{"compound": "B2 NdCd", "system": "biaxial ε_∥ = +2%, (110) plane", "method": "GGA-PBEsol", "net spin moment [μB/atom]": 1.90}
{"compound": "rhombohedral MgFeO₂", "space_group": "R-3m, #166", "system": "biaxial ε_∥ = -1.6%, (0001) plane", "method": "GGA-PBEsol", "net spin moment [μB/atom]": 1.00}
{"compound": "Fe", "space_group": "Fm-3m", "method": "GGA-PBEsol", "remark": "doubtful", "net spin moment [μB/atom]": 0.42, "measured": "Fe (bcc, Im-3m): saturation moment per atom = 2.2 μB"}
{"compound": "cubic Ce₃InO", "space_group": "Pm-3m, #221", "method": "GGA-PBEsol", "net spin moment [μB/atom]": 0.30}